r²SCAN+D3(BJ) predicts that KMg₄As₃ (potassium magnesium arsenide) (R-3m) has a hole mass (harmonic mean over directions) of 0.367 m_e.